Computed values

Crystal  Space group  Theory  Lowest q = 0 optical phonon frequency ν_opt (minus sign if imaginary) [cm^-1]
Zr2AgIn  P4/mmm, tetragonal  PET-MAD-S 1.6 (machine-learned potential)  87.50